Computed values

According to SevenNet-0 (machine-learned potential), ordered K$_{1.5}$Na$_{0.5}$WO$_{3}$ [P-3, trigonal] has a volume per atom of 21 Å^3/atom.
According to PET-OMat-S (machine-learned potential), the Sc-Zr-Ru-Ni compound ScZrRu$_{3}$Ni$_{3}$ [P-4m2, tetragonal] (uniaxial strain ∥ [110]: -0.8%) has a strain energy per atom of 0.555 meV atom⁻¹ and a tension-positive uniaxial stress of -1.567 GPa.
According to DFT-PBE, ordered Ga$_{0.2}$Al$_{0.8}$As [R3m, rhombohedral] ((0001) biaxial strain, ε = +3.6%) has an out-of-plane strain normal to (0001) of -1.591 %.
According to DFT (LDA), Ga$_{2}$NP [P-6m2, hexagonal] has a volume per atom of 16 Å^3/atom.
At the SevenNet-0 (machine-learned potential) level, Lu2ScAlO6 [I4/m] (at 9 GPa) shows a volume per atom of 11 Å^3/atom.
At the PET-OMAD-S (machine-learned potential) level, Pb$_{2}$SnSe$_{3}$ (lead tin selenide) [Cmmm, orthorhombic] shows a volume per atom of 28 Å^3/atom.
At the PET-MAD-S 1.6 (machine-learned potential) level, NbMoN$_{2}$ (niobium molybdenum nitride) [P3m1, trigonal] shows a G$_{H}$ of 47.09 GPa, an isotropic Young's modulus in the Voigt–Reuss–Hill (VRH) scheme of 132.1 GPa, an elastic stiffness constant C$_{11}$ of 261.3 GPa, an elastic stiffness constant C$_{12}$ of 186.9 GPa, an elastic stiffness constant C$_{13}$ of 164.5 GPa and an elastic stiffness constant C$_{33}$ of 552.0 GPa.
At the PBE+D3(BJ) level, AgGaCl$_{4}$ (silver gallium chloride) [C2/m, monoclinic] shows a heat of formation of -0.9 eV/atom.
According to GFN1-xTB (tight binding), InGa$_{5}$N$_{6}$ (indium gallium nitride) [Cm, monoclinic] (uniaxial strain ∥ [100]: +3%) has a strain energy per atom of 4.569 meV atom⁻¹ and a tension-positive uniaxial stress of 3.616 GPa.
According to Stillinger-Weber (force field), Cd2HgTe3 [I-4m2] has a min. optical phonon freq. at Γ (imag. as negative) of 51.92 cm⁻¹.
According to DFT-PBEsol, SbAs [R3m, rhombohedral] (remark: without LO-TO splitting) has a highest optical phonon frequency at Γ of 171 cm⁻¹.
At the PBE+D3(BJ) level, SeS$_{2}$ [C2, monoclinic] ((010) biaxial strain, ε = +2%) shows an a-axis length of 7.276 angstrom, a cell length b of 4.181 angstrom, a unit-cell edge length c of 9.498 angstrom, a ρ$_{calc}$ of 3.289 g/cm³, a mean distance to the closest neighbouring atom of 2.151 angstrom and a min. Se–1NN distance of 2.284 angstrom.